According to r2SCAN+D3(BJ)-ATM, C3Mo2Ti2 (space group #166) has an electronic DOS in a window of about ±0.4 eV centered on the Fermi energy of 0.314 states/eV per atom.
According to r²SCAN, Fe_{Zn} (site 2 of 3) in HgSe2Te2Zn3 (space group #160) (1 out of 12) has an a-axis lattice constant of 4.230 Å, a c-axis lattice parameter of 42.05 Å and a ΔV_atom/V_atom of -0.258 %.
According to r²SCAN, Ag3In5Sn (space group #8) has an electronic DOS in a window of about ±0.4 eV centered on the Fermi energy of 0.377 states/eV per atom.
At the LDA level, MoS8Sn2V (space group #156) (remark: doubtful: the average over energy may be far from the value at the Fermi level itself, and can even change the other way) shows a DOS spin polarization near EF of -12.10 %.